[HSE06@PBE] Zr3Si3N8 (space group R3), ε_biax = +2.4% in the (0001) plane, all other strains zero: calculated band gap = 3.75 eV
[r²SCAN] Ti3Mo3Al2C4 (space group P3m1): volume = 12.4 Å³/atom